Simulation summary

Task: estimate the HSE06 + SOC result for valence-band holes in Zn3BeS4 [R3m].
Answer: S (900 K, doping 1e+18 cm⁻³) 694 μV K⁻¹, S (900 K, doping 1e+19 cm⁻³) 496 μV K⁻¹, S (900 K, doping 1e+20 cm⁻³) 303 μV K⁻¹ and S (900 K, doping 1e+21 cm⁻³) 140 μV K⁻¹

Q: What does r²SCAN + SOC give for electrons in La2OSeF2 [R-3m]?
A: The S (900 K, doping 1e+18 cm⁻³) is -723 μV K⁻¹, the S (900 K, doping 1e+19 cm⁻³) is -525 μV K⁻¹, the S (900 K, doping 1e+20 cm⁻³) is -327 μV K⁻¹ and the S (900 K, doping 1e+21 cm⁻³) is -136 μV K⁻¹.

Task: estimate the HSE06 + SOC result for conduction electrons in SnSbBS4 [P2_1].
Answer: S (900 K, doping 1e+18 cm⁻³) -687 μV K⁻¹, S (900 K, doping 1e+19 cm⁻³) -490 μV K⁻¹, S (900 K, doping 1e+20 cm⁻³) -298 μV K⁻¹ and S (900 K, doping 1e+21 cm⁻³) -133 μV K⁻¹

Task: estimate the HSE06 + SOC result for valence-band holes in CaCd2P2 [P-3m1].
Answer: S (900 K, doping 1e+18 cm⁻³) 659 μV K⁻¹, S (900 K, doping 1e+19 cm⁻³) 461 μV K⁻¹, S (900 K, doping 1e+20 cm⁻³) 267 μV K⁻¹ and S (900 K, doping 1e+21 cm⁻³) 100 μV K⁻¹

Q: What does r²SCAN + SOC give for conduction electrons in ZnWO4 (zinc tungstate) [P2_1/c] (remark: The undoped crystal's own electrons and holes change the coefficient by 10 μV/K or more up to 10¹⁸ per cm³ at 900 K, and the second set's often at heavier doping and lower temperature too. Those values hang on the gap, and on giving electrons and holes the same relaxation time. r2SCAN usually makes a gap too narrow. HSE06 gives these bands a gap of 2.03 eV)?
A: The S (900 K, doping 1e+18 cm⁻³) is -622 μV K⁻¹, the S (900 K, doping 1e+19 cm⁻³) is -440 μV K⁻¹, the S (900 K, doping 1e+20 cm⁻³) is -246 μV K⁻¹ and the S (900 K, doping 1e+21 cm⁻³) is -71 μV K⁻¹.

Q: What does HSE06 + SOC give for valence-band holes in Mg2Nb2O7 [P-1]?
A: The S (900 K, doping 1e+18 cm⁻³) is 808 μV K⁻¹, the S (900 K, doping 1e+19 cm⁻³) is 610 μV K⁻¹, the S (900 K, doping 1e+20 cm⁻³) is 412 μV K⁻¹ and the S (900 K, doping 1e+21 cm⁻³) is 215 μV K⁻¹.

Q: What does r²SCAN + SOC give for conduction electrons in Sr4PtTi3O12 [P4/m]?
A: The S (900 K, doping 1e+18 cm⁻³) is -610 μV K⁻¹, the S (900 K, doping 1e+19 cm⁻³) is -412 μV K⁻¹, the S (900 K, doping 1e+20 cm⁻³) is -223 μV K⁻¹ and the S (900 K, doping 1e+21 cm⁻³) is -105 μV K⁻¹.

Task: estimate the r²SCAN + SOC result for valence-band holes in Sr4CaTe5 [I4/mmm].
Answer: S (900 K, doping 1e+18 cm⁻³) 606 μV K⁻¹, S (900 K, doping 1e+19 cm⁻³) 408 μV K⁻¹, S (900 K, doping 1e+20 cm⁻³) 218 μV K⁻¹ and S (900 K, doping 1e+21 cm⁻³) 81 μV K⁻¹